crystal  functional  remark  reaction energy with each species adsorbed separately [eV]
reaction Mo((CH3)3CN)2(CH3)Cl* → Mo((CH3)3CN)2Cl* + CH3* on Mo(110)  optB88-vdW//rev-vdW-DF2  this method puts whole depositions too far uphill; a ligand is bound by another atom than usual  -0.33
CHCHCHCHC* + O* → CHCCHCHC* + OH* on Ru(10-11)  rev-vdW-DF2  not checked against measurements  0.50